First-principles data

According to RPBE ΔSCF on r2SCAN+rVV10 geometries, a surface Ti atom (bonded to 5 N, and to O of the adsorbate; 0.2 Å above the adsorbate-free surface's top heavy atom) beside intact adsorbed OH on bare TiN(100) (coverage 0.86 per nm²) (remark: its lab check passed, but had no case like this; its calibration, in a metal, may not carry over) has a binding energy of the Ti 2p3/2 photoemission line (zero at the Fermi level, calibrated using one measured line) of 455.50 eV.